{"compound": "Br2 Cs1 I4 Rb1", "space_group": "R-3m, #166", "method": "MS0", "atomic volume [Å3/atom]": 46}
{"compound": "Ge1 Hf2 O8 Si1", "space_group": "I-4m2, #119", "method": "DSH", "calculated minimum direct band gap [eV]": 8.175}
{"compound": "rubidium lanthanum yttrium oxide (Rb2LaYO4)", "space_group": "P2/m, #10", "method": "r2SCAN", "unit cell dimension a [Å]": 6.259, "b lattice parameter [Å]": 3.606, "c [Å]": 6.852, "volumetric mass density [g/cc]": 5.215, "⟨d_NN⟩ [Å]": 2.497, "β (conventional cell) [degrees]": 107.7}
{"compound": "Ir5Ni7", "space_group": "P3m1", "method": "SevenNet-0 (machine-learned potential)", "bulk modulus B_0 [GPa]": 264}
{"compound": "Y-Pd-Bi compound YPd2Bi", "space_group": "Pm-3m, #221", "method": "PBEsol+DMFT", "largest screened d-shell local moment in the paramagnetic phase [μB]": 0.013, "largest instantaneous d-shell magnetic moment [μB]": 0.695, "quasiparticle mass enhancement factor m*/m_b": 1.008}
{"compound": "Co-Ni-Cu compound Co2NiCu3", "space_group": "P3m1, #156", "method": "PBEsol", "magnetization M [μB/atom]": 0.6}
{"compound": "Ge1 Mg2 O8 Si1 Zn2", "space_group": "Cm, #8", "system": "under 12 GPa", "method": "PBEsol", "unit cell dimension a [Å]": 10.19, "b lattice parameter [Å]": 5.747, "c [Å]": 6.165, "volumetric mass density [g/cc]": 4.839, "⟨d_NN⟩ [Å]": 1.777, "minimum first-shell coordination distance d_min of Mg [Å]": 1.881}
{"compound": "BaMgZn2", "space_group": "R3m", "system": "+1% uniaxial strain along [0001]", "method": "r2SCAN+SOC", "atomic volume [Å3/atom]": 28}